Calculated properties

| formula | symmetry | theory | remark | energy of formation [eV/atom] |
|---|---|---|---|---|
| Hf2NbTiO8 | P-42m | DFT (LDA) | doubtful: it includes the strain energy of another functional's geometry | -3.5 |
| H2Sb2ZrO6 | P-3m1 | PBE+D3(BJ) | - | -1.4 |
| MgAl2As2 | R-3m | DFT-r2SCAN | - | -0.5 |
| Ge2Sb2Se5 | P-3m1 | PBE+rVV10L | doubtful: it includes the strain energy of another functional's geometry | -0.3 |
| ordered Ta0.5Nb0.5Bi | Pc | PET-OMAD-S (machine-learned potential) | - | 0.4 |
| Sr3V4In | I4/mcm | DFT-PBE | - | 0.7 |
| Al2TaNbO8 | Imm2 | DFT-PBEsol | - | -2.9 |
| CSi3 | R3 | DFT-PBE | - | 0.2 |
| cubic SrVO3 | - | RPBE | doubtful: it includes the strain energy of another functional's geometry | -2.5 |
| CsLaZr2O6 | Amm2 | DFT-r2SCAN | - | -3.4 |
| ordered Ga0.5Al0.5N | Cm | DFT-PBE | - | -0.9 |
| Na2TaNbO6 | P4/mmm | MACE-MPA-0 (machine-learned potential) | - | -2.7 |